Simulation summary

SrZnF4 (P21/c) | r²SCAN shifted to the HSE06 gap | long-wavelength limit of the optical refractive index n∞: 1.48 | electronic dielectric constant: 2.20 | index of refraction n for 589 nm light: 1.49 | zero-frequency electronic birefringence Δn(0): 0.015 | birefringence Δn at 589 nm: 0.016 | Abbe number Vd: 96; vs measured: SrZnF4 (I41/a): refractive index 1.455 (at 589 nm, mean index of uniaxial crystal)
RbAg3ZrSe4 (P-43m) | r²SCAN+rVV10 shifted to the HSE06 gap | long-wavelength limit of the optical refractive index n∞: 2.27 | electronic dielectric constant: 5.14 | index of refraction n for 589 nm light: 2.42 | direct optical absorption onset E_onset at 1 μm⁻¹: 2.86 eV | calculated absorption edge offset above Eg: 0.75 eV | direct optical absorption onset E_onset at 10 μm⁻¹: 3.71 eV
Ta2Ni3S8 (Pbam) | r²SCAN shifted to the HSE06 gap | long-wavelength limit of the optical refractive index n∞: 3.52 | electronic dielectric constant: 12.4 | index of refraction n for 589 nm light: 3.48 | zero-frequency electronic birefringence Δn(0): 0.206 | birefringence Δn at 589 nm: 0.748 | direct optical absorption onset E_onset at 1 μm⁻¹: 1.25 eV
Zn2Fe(PO4)2 (P-1) | r²SCAN+U shifted to the HSE06 gap | long-wavelength limit of the optical refractive index n∞: 1.69 | electronic dielectric constant: 2.84 | index of refraction n for 589 nm light: 1.70 | zero-frequency electronic birefringence Δn(0): 0.008 | birefringence Δn at 589 nm: 0.008 | Abbe number Vd: 56
Dy3CuSnSe7 (P6_3) | r²SCAN shifted to the HSE06 gap | long-wavelength limit of the optical refractive index n∞: 2.83 | electronic dielectric constant: 7.99 | index of refraction n for 589 nm light: 3.21 | zero-frequency electronic birefringence Δn(0): 0.001 | birefringence Δn at 589 nm: 0.080 | direct optical absorption onset E_onset at 1 μm⁻¹: 2.18 eV
Ba4SnTe5 (I4) | r²SCAN+rVV10 shifted to the HSE06 gap | long-wavelength limit of the optical refractive index n∞: 2.58 | electronic dielectric constant: 6.66 | index of refraction n for 589 nm light: 2.92 | zero-frequency electronic birefringence Δn(0): 0.036 | birefringence Δn at 589 nm: 0.025 | direct optical absorption onset E_onset at 1 μm⁻¹: 2.60 eV
TlPt3O4 (Fm-3m) | r²SCAN shifted to the HSE06 gap | long-wavelength limit of the optical refractive index n∞: 3.08 | electronic dielectric constant: 9.47 | index of refraction n for 589 nm light: 3.59 | direct optical absorption onset E_onset at 1 μm⁻¹: 2.39 eV | calculated absorption edge offset above Eg: 0.00 eV | direct optical absorption onset E_onset at 10 μm⁻¹: 2.64 eV
C13H9BF2N2S (Cc) | r²SCAN+rVV10 shifted to the HSE06 gap | long-wavelength limit of the optical refractive index n∞: 2.02 | electronic dielectric constant: 4.07 | index of refraction n for 589 nm light: 2.49 | zero-frequency electronic birefringence Δn(0): 0.599 | birefringence Δn at 589 nm: 1.174 | direct optical absorption onset E_onset at 1 μm⁻¹: 2.31 eV
C11H15N3O6S (P2_1) | r²SCAN+rVV10 shifted to the HSE06 gap | long-wavelength limit of the optical refractive index n∞: 1.68 | electronic dielectric constant: 2.82 | index of refraction n for 589 nm light: 1.70 | zero-frequency electronic birefringence Δn(0): 0.184 | birefringence Δn at 589 nm: 0.209 | Abbe number Vd: 37
ordered BaTe0.5S0.5 (P4/mmm) | r²SCAN+rVV10 shifted to the HSE06 gap | long-wavelength limit of the optical refractive index n∞: 2.23 | electronic dielectric constant: 4.97 | index of refraction n for 589 nm light: 2.40 | zero-frequency electronic birefringence Δn(0): 0.011 | birefringence Δn at 589 nm: 0.025 | direct optical absorption onset E_onset at 1 μm⁻¹: 2.76 eV
EuBrCl (Pnma) | r²SCAN+rVV10 shifted to the HSE06 gap | long-wavelength limit of the optical refractive index n∞: 1.91 | electronic dielectric constant: 3.63 | index of refraction n for 589 nm light: 1.95 | zero-frequency electronic birefringence Δn(0): 0.012 | birefringence Δn at 589 nm: 0.015 | Abbe number Vd: 27
NH4Zr2(PO4)3 (R3c) | r²SCAN shifted to the HSE06 gap | long-wavelength limit of the optical refractive index n∞: 1.66 | electronic dielectric constant: 2.75 | index of refraction n for 589 nm light: 1.68 | zero-frequency electronic birefringence Δn(0): 0.024 | birefringence Δn at 589 nm: 0.025 | Abbe number Vd: 49
Cs3Ag2HP4O14 (P-1) | r²SCAN shifted to the HSE06 gap | long-wavelength limit of the optical refractive index n∞: 1.81 | electronic dielectric constant: 3.26 | index of refraction n for 589 nm light: 2.18 | zero-frequency electronic birefringence Δn(0): 0.544 | birefringence Δn at 589 nm: 1.366 | direct optical absorption onset E_onset at 1 μm⁻¹: 2.41 eV
EuMg2Bi2 (P-3m1) | r²SCAN+rVV10 shifted to the HSE06 gap | long-wavelength limit of the optical refractive index n∞: 3.35 | electronic dielectric constant: 11.2 | index of refraction n for 589 nm light: 3.52 | zero-frequency electronic birefringence Δn(0): 0.122 | birefringence Δn at 589 nm: 0.201 | direct optical absorption onset E_onset at 1 μm⁻¹: 1.04 eV
Ba2Sr3As4 (P21/c) | r²SCAN+rVV10 shifted to the HSE06 gap | long-wavelength limit of the optical refractive index n∞: 2.89 | electronic dielectric constant: 8.37 | index of refraction n for 589 nm light: 3.30 | zero-frequency electronic birefringence Δn(0): 0.092 | birefringence Δn at 589 nm: 0.242 | direct optical absorption onset E_onset at 1 μm⁻¹: 1.45 eV
C22H40N10O8 (P-1) | r²SCAN+rVV10 shifted to the HSE06 gap | long-wavelength limit of the optical refractive index n∞: 1.68 | electronic dielectric constant: 2.84 | index of refraction n for 589 nm light: 1.72 | zero-frequency electronic birefringence Δn(0): 0.215 | birefringence Δn at 589 nm: 0.244 | Abbe number Vd: 27